Calculated properties

Compound  Space group  Theory  Remark  Result
CaAu5 intermetallic  No. 216  r²SCAN  metallic, and in good metals electrons carry most of the heat  electronic contribution to the thermal conductivity at room temperature (Wiedemann–Franz law) 24 W m-1 K-1; K/G 3.89; speed of longitudinal sound waves 3.26 km/s; transverse elastic wave velocity vt 1.43 km/s; Debye velocity 1.61 km/s; Debye temperature (ΘD) 177 K; theoretical minimum κL 0.47 W m-1 K-1
MnNiGe (manganese nickel germanide)  No. 189  r²SCAN  -  optical reflectivity R at 450 nm 49 %; optical reflectivity R at 550 nm 49 %; optical reflectivity R at 633 nm 50 %; optical reflectivity R at 650 nm 51 %
HfNiRuAl intermetallic  No. 216  r²SCAN  -  free-carrier plasma frequency 4.44 eV; Fermi-surface rms average of vF 4.39 ×10⁵ m/s; λ × ρ0 11.8 ×10⁻¹⁶ Ω m²; transport spin polarization Pt 31 %
CoRh6Ir5 intermetallic  No. 71  r²SCAN  -  mean atoms-in-molecules (AIM) basin volume for Co 10.0 Å3; mean atoms-in-molecules (AIM) basin volume for Rh 13.3 Å3; mean atoms-in-molecules (AIM) basin volume for Ir 15.1 Å3
TiNb2Ir9 intermetallic  No. 123  r²SCAN  -  density of states at the Fermi level with spin-orbit coupling 0.43 per eV per atom; SOC-corrected cohesive energy 6.95 eV atom⁻¹
Ta6W5Rh intermetallic  No. 71  r²SCAN  -  11 component of the elastic stiffness tensor in Voigt notation 394 GPa; 12 component of the elastic stiffness tensor in Voigt notation 173 GPa; 13 component of the elastic stiffness tensor in Voigt notation 204 GPa; 22 component of the elastic stiffness tensor in Voigt notation 426 GPa; 23 component of the elastic stiffness tensor in Voigt notation 174 GPa; 33 component of the elastic stiffness tensor in Voigt notation 401 GPa
K2YPuTe4  P2/m  r²SCAN+rVV10  -  Te 5s orbital occupancy per atom 1.7; VBM-referenced center of mass of the occupied Te 5s partial DOS -10.32 eV; Te 5p orbital occupancy per atom 4.7; VBM-referenced center of mass of the occupied Te 5p partial DOS -1.91 eV
NbCuAl intermetallic  No. 107  r²SCAN  -  calculated E_gap 0.00 eV